Simulation summary

According to RPBE + transition-state theory with r2SCAN vibrations, HfSi (Pnma, #62) (stoichiometric compound) (remark: the same calculation in r2SCAN missed its lab check on diffusion in compounds; a lower path may exist) has a -d ln D/d(1/kBT) at 300 °C, D being the net-transport (not tracer) diffusivity of Si along a of 5.29 eV, a log10 of the mass-transport (non-tracer) diffusion coefficient of Si along the a axis in cm²/s at 100 °C of -70.7, a log10 of the mass-transport (non-tracer) diffusion coefficient of Si along the a axis in cm²/s at 300 °C of -45.9 and a log10 of the mass-transport (non-tracer) diffusion coefficient of Si along the a axis in cm²/s at 400 °C of -39.0.

According to r2SCAN + transition-state theory with r2SCAN vibrations, TaSi2 (P6222, #180) (0.2 at% Si above stoichiometry) (remark: this method missed its lab check on diffusion in compounds; a lower path may exist) has an Arrhenius activation energy of the basal-plane mass-transport diffusion coefficient of Si (not the tracer coefficient) at 300 °C of 3.50 eV, a log10 D of Si (D in cm²/s, net transport, not tracer) at 100 °C, perpendicular to the c axis of -47.8, a log10 D of Si (D in cm²/s, net transport, not tracer) at 300 °C, perpendicular to the c axis of -31.3, a log10 D of Si (D in cm²/s, net transport, not tracer) at 400 °C, perpendicular to the c axis of -26.7, a frequency factor D0 for net silicon transport perpendicular to the c axis (not tracer diffusion) of 0.3 cm²/s and an activation volume for net-transport (non-tracer) diffusion of Si in the basal plane of 1.39 atomic volumes.